| compound | space group | method | bulk elastic modulus [GPa] |
|---|---|---|---|
| orthorhombic Fe2Ru3Al | #65 | r2SCAN | 232 |
| monoclinic AgCo(SeO3)2 | #14 | r²SCAN+U | 78 |